First-principles data

With SCAN, we obtain for BiK2SbF12 (space group Cmmm, #65) (remark: doubtful: it includes the strain energy of another functional's geometry) an energy of mixing from KBiF6 and KSbF6 in the P42/mcm structure of 0.408 meV/atom.